Computed values

r2SCAN+rVV10 predicts that the reaction Si-N + HF → Si-F + H-N of one molecule with one Si-N bond in amorphous Si4O5N2 (at one 1.73 Å bond picked as typical, with the attacked Si bonded to 2 O and 2 N, and the leaving N to 3 Si at angles of 107° and 129° to the bond) (remark: this method missed its lab check on reaction energies; a learned potential made the glass; the attacked bond doesn't fully break) has a Δ_rE relative to the infinitely separated molecule and glass, negative if exoergic of 0.28 eV.